formula; symmetry; functional; lowest zone-centre optic mode frequency (negative when imaginary) [cm⁻¹]
Pb2SnTiO6; P4/mmm; DFT-PBE; -213.2